Pt_W substitutional defect in amorphous W36Si14N50, averaged over sites by r2SCAN (remark: a learned potential made the glass) -> Bader effective charge of Pt, positive for electron loss -0.64 e, volume assigned to platinum by Bader partitioning of the charge density 19.8 Å3, m_Pt 0 Bohr magnetons, first-neighbour distance of the Pt atom 2.19 Å
ZrC (Fm-3m), Pt migration by the interstitial mechanism by r2SCAN -> QTAIM charge of Pt in the ground-state configuration -1.26 e, Pt magnetic moment in the lowest-energy configuration 0 Bohr magnetons, relaxation volume in the lowest-energy state 23.6 Å3, closest Pt-C contact in the lowest-energy structure 2.19 Å, closest Pt-Zr contact in the lowest-energy structure 2.57 Å
TaN (P-62m), Pt migration by the vacancy mechanism, on Ta's site, paired with a vacancy of Ta by r2SCAN -> Bader atomic charge of platinum in the transition-state configuration -0.34 e, m_Pt at the TS 0.01 Bohr magnetons, relaxation volume at the saddle point 7.6 Å3, minimum Pt-N distance at the transition state 1.99 Å
adsorbate-free Pt(111), surface Pt atom (bonded to 9 Pt, and to C of the adsorbate; 0.2 Å above the adsorbate-free surface's top heavy atom; one of 2 alike) beside the adsorbed product of the step ZnEt* → Zn* + Et* (earlier: ZnEt2 dissociates at its bond to Et), at a coverage of 0.94/nm² by r²SCAN on r²SCAN+rVV10 geometries (remark: the program warned about the relaxation's electronic state; the product may have lower forms) -> Bader effective charge of platinum in the ground state 0.07 e, Bader charge on Pt in the core-hole state, including the charge of the hole 0.09 e
IrSi (Pnma), Pt on Ir's site by r2SCAN -> QTAIM atomic charge q(Pt) -1.18 e, Pt site moment, m(Pt) 0 Bohr magnetons, relaxation volume 1.4 Å3, shortest Pt-Si interatomic distance 2.42 Å, shortest Pt-Ir interatomic distance 2.79 Å
zirconium diboride (P6/mmm, no. 191), Pt hopping between interstitial positions by r2SCAN -> Bader atomic charge of platinum in the transition-state configuration -1.54 e, m_Pt at the TS 0 Bohr magnetons, relaxation volume at the saddle point 32.0 Å3, minimum Pt-B distance at the transition state 1.84 Å, minimum Pt-Zr distance at the transition state 2.32 Å
TiN (Fm-3m), added Pt atom, having taken the site of one N, which it pushed off by r2SCAN -> QTAIM atomic charge q(Pt) -1.30 e, Pt site moment, m(Pt) 0 Bohr magnetons, relaxation volume 27.3 Å3, shortest Pt-Ti interatomic distance 2.34 Å, shortest Pt-N interatomic distance 2.94 Å
Pt_Ti substitutional defect in amorphous Ti42Si8N50, averaged over sites by r2SCAN (remark: a learned potential made the glass) -> Bader effective charge of Pt, positive for electron loss -0.39 e, volume assigned to platinum by Bader partitioning of the charge density 21.0 Å3, m_Pt 0 Bohr magnetons, first-neighbour distance of the Pt atom 2.08 Å